Calculated properties

dissociation step *CHC → *CH + *C on the (10-15) facet of Ru by rev-vdW-DF2 (remark: this method missed its lab check) → activation barrier relative to the adsorbed reactant 1.33 eV
underdense amorphous InGaZnO<sub>4</sub> of density 5.24 g/cm³, O atom (bonded to 2 Ga and 1 Zn at 1.86 to 1.97 Å), defect-free quenched configuration #1 by HSE06 on r2SCAN geometries (remark: such values missed their lab check; a learned potential made the glass) → electric quadrupole coupling constant C_Q of the O-17 nucleus 5.39 MHz
diamond (carbon), substitutional In dopant, charge -1, atom: C with 3 C at 1.49 Å and 1 In at 1.90 Å, 1.9 Å from the defect by r2SCAN ΔSCF (remark: such values missed their lab check) → C 1s BE shift vs. pristine crystal -3.03 eV, initial-state C 1s binding-energy shift with respect to the pristine crystal -2.93 eV, final-state relaxation contribution to the C 1s BE shift from the perfect-lattice value -0.10 eV
OH-terminated amorphous SiO<sub>2</sub> (4.1 OH nm⁻²), bis(acetylacetonato)dicarbonylruthenium adsorbed on a full inhibitor layer of (dimethylamino)trimethylsilane (bound by SiMe3(NMe2) + H* → SiC3H9* + C2H7N; 2.8 per nm²), 1.45 nm² supercell, gas pressure 10 Pa by transition-state theory on optB88-vdW//r2SCAN+rVV10 (remark: not checked against measurements; one patch of a glass that a learned potential made; the slab has a lower form; with estimated vibrations) → log10 of the equilibrium fractional coverage by the intact molecule at 250 °C, ignoring reactions -4.5
(130) twinning interface in monoclinic HfO<sub>2</sub> by PBEsol (remark: not checked against measurements; a lower structure may exist) → grain-boundary energy, γ<sub>GB</sub> 1.329 J m-2
a free-standing (111) film of 5 cation layers cut from cubic P-43m ZrO2, in-plane lattice relaxed, with areas as cut, bare, held to its symmetry by one-shot HSE06 on r2SCAN+rVV10 orbitals and geometries (remark: this method missed its lab check; keeps its phase only while its symmetry is held; the k-mesh can miss a band edge) → bulk-referenced ionization potential on the side with the higher vacuum level 8.49 eV, ionization energy from the bulk VBM at the surface with the lower vacuum level 8.39 eV
gas-phase dissociative electron attachment e⁻ + P2 → P⁻ + P, parent molecule: diphosphorus by B2GP-PLYP-D3(BJ)//ωB97X-D3(BJ) (remark: not checked against measurements) → minimum energy thermochemically required for the reaction at 0 K 4.21 eV
rock salt-type GaN:Mg,Nb (16.7% Mg, 8.33% Nb, relative to all cations), zero stress, one Ga<sub>36</sub>Mg<sub>8</sub>Nb<sub>4</sub>N<sub>48</sub> special quasirandom structure (SQS) by r2SCAN+rVV10 → cell volume per cation 19.31 Å³